Computed values

compound & system & functional & distance from the sheet's mid-plane [Å] & Bader charge of W [e] & Hirshfeld moment of W [μB] & net spin moment [μB] & shortest W-C distance [Å] & deformation energy of the sheet [eV] \\
\hline
one W adatom on free-standing graphene with an isolated C vacancy at a biaxial tensile strain of 4% & transition-state structure for through-plane migration across the sheet & r2SCAN+rVV10 & 0.00 & 1.42 & 1.69 & 2 & 1.85 & 1.21 \\